Cu2In2SeS3 (space group C2) | r2SCAN+D3(BJ) | cell volume per atom 21.6 Å³ per atom
NbCoGe (space group Pnma) | DFT (LDA) | DOS within ~0.4 eV of EF 0.621 states/eV per atom